Simulation summary

Crystal	Symmetry	Case	Theory	Remark	Result
monoclinic Ba<sub>2</sub>GeTe<sub>2</sub>S<sub>2</sub>	P2<sub>1</sub>/m, #11	-	Meep, on r2SCAN+rVV10 with the gap of HSE06	-	wire-grid extinction ratio at 248 nm 38.7 dB; wire-grid transmittance at 248 nm 38 %
tetragonal NdPtGe(101) surface	I4<sub>1</sub>md, #109	-	r²SCAN	-	surface energy 1.32 J/m²
AgAlGeSe4	I-4	(121) surface	r2SCAN+rVV10	may be polar	surface energy 0.65 J/m²
Pd2As	Cmc21	-	r²SCAN	-	formation energy -0.37 eV per atom